Calculated properties

K2NaAuF6 in Fm-3m / SevenNet-0 (machine-learned potential) (remark: without LO-TO splitting) / highest-frequency Γ mode without LO–TO splitting: 466 1/cm
MoBr6 in R-3, at 2 GPa / DFT-LDA (remark: without LO-TO splitting) / highest-frequency Γ mode without LO–TO splitting: 239 1/cm